Calculated properties

HSE06 on r2SCAN geometries predicts that an O atom (bonded to 2 In and 2 Zn; 2.90 Å from the defect) at an O vacancy holding one H (charge +1; as H on metal; the missing O was bonded to 2 In, 1 Ga and 1 Zn; nearest metals Ga at 2.0 Å, In at 2.3 Å, Zn at 2.3 Å, In at 2.4 Å and Zn at 3.3 Å) in InGaZnO4 (amorphous) (remark: such values missed their lab check; a learned potential made the glass) has an electric quadrupole coupling constant C_Q of the O-17 nucleus of 2.44 MHz.